Computed values

According to r2SCAN meta-GGA, a (11-23) grain boundary in Ru with C in hole 2 and its roomy atom taken out and O for its tight atom has a grain boundary segregation energy per defect of -1.48 eV, an interfacial energy of the grain boundary of 0.92 J m⁻², a grain boundary excess volume of 1.09 Å and a specific grain boundary resistance of 0.988 fΩ m².
According to PET-MAD (a learned potential), the second variant of the (10-15) grain boundary in ruthenium with oxygen occupying interstice 3 has a grain boundary segregation energy per defect of -1.91 eV and a grain boundary excess volume of 0.426 Å.